Calculated properties

| Compound | Symmetry | Functional | Mean atomic volume [Å3/atom] |
|---|---|---|---|
| MgZnS2 | Pmn21 | DFT-HSE06 | 21.3 |
| Au5CuBi4 | I4 | DFT-PBEsol | 22.0 |
| C2CaRu2 | I4/mmm, #139 | r2SCAN+SOC | 14.2 |
| BaNb2O8Sn | C2/m, #12 | r2SCAN+rVV10 | 16.6 |